First-principles data

Compound	Space group	Case	Theory	Remark	Theoretical VBM–CBM gap [eV]
MoW3S7Te	P3m1	-	r²SCAN+D3(BJ)	-	0.36
BaZnPb₂	I4/mmm	+0.5% uniaxial strain along [110]	DFT-PBEsol	-	0.00
Zr5Ni4Al	P4/m	+1.6% uniaxial strain along [110]	DFT (LDA)	-	0.00
Pd2PtC2	C2	-4.5% biaxial strain in the (010) plane	DFT-r2SCAN	-	0.00
C₄H₄Cl₂HgN₂O	P2₁/c	at 6 GPa	DSH+SOC	-	4.67
LiHg₂TlTe₄	P1	-	PBE0-1/3	-	1.61
PbTaNO₂	Imma	-	revM06	-	3.54
CoCuAl₂	Cmme	-	DFT-HSE06	-	0.00
ZrTa₅Si₄	P4/m	-	DFT-r2SCAN	-	0.00
BaBiSeS	R3m	-	HSE12s	-	0.00
PbCoS₂	P4/nmm	-	DFT-HSE06	doubtful	0.66
BeZnSeTe	Pmm2	-	GW (G0W0@HSE06)	-	2.78
Mg₃Y₄Ag	P4/mmm	on the lattice of Mg3La4Ag	HSEsol	-	0.00
BeCu₂GeS₄	I-4	-	DFT-PBEsol	-	0.92
Cd₃InTa₂Pd₁₈	I4mm	-	SOGGA11	-	0.00
PbMnCdF₆	P312	on the lattice of PbMnZnF6	DFT-HSE06	-	3.61